DFT results

[r2SCAN+DMFT at 600 K] MgV₂O₅ in Cmcm: DMFT fractional weight of one magnetic ion species in the states at the poorer gap edge = 84 %